{"formula": "Pd5NiHf3Mg3", "sg": "No. 35", "case": "at p = 4 GPa", "xc": "DFT (PBEsol)", "lowest optical phonon frequency at Γ (imaginary shown as negative) [cm^-1]": 62.13}
{"formula": "GaAsSSe3", "sg": "No. 1", "xc": "DFT (PBEsol)", "remark": "without LO-TO splitting", "highest optical phonon frequency at Γ [cm^-1]": 371}
{"formula": "CaMg2SbAs", "sg": "P3m1", "xc": "PET-OMAD-S (machine-learned potential)", "polycrystalline shear modulus in the Voigt-Reuss-Hill approximation [GPa]": 30.00, "Young's modulus E in the Hill approximation [GPa]": 73.60, "elastic constant C11 [GPa]": 87.36, "elastic constant C12 [GPa]": 31.91, "elastic constant C13 [GPa]": 24.37, "elastic constant C33 [GPa]": 71.26}
{"formula": "InRbF2Cl2", "sg": "No. 123", "xc": "DFT (PBEsol)", "bulk modulus B [GPa]": 41}